Calculated properties

Within r²SCAN, an O atom (bonded to 4 In; 3.03 Å from the defect) at an O vacancy (charge +2; the missing O was bonded to 3 In; nearest metals In at 1.8 Å, In at 2.4 Å, In at 2.5 Å, In at 3.2 Å and In at 3.3 Å) in non-crystalline In–Ga–Zn oxide with [In]:[Ga]:[Zn] = 10:1:1 (remark: not checked against measurements; a learned potential made the glass; without the cell's charged background, about 0.2 eV higher per unit of positive charge; with the core hole its sign may differ) is found to have an O 1s BE shift (initial state only) vs. mean O BE of the defect-free film of 0.22 eV and an initial-state contribution to the O 1s binding energy shift, referenced to the same atom with no defect present of 0.22 eV.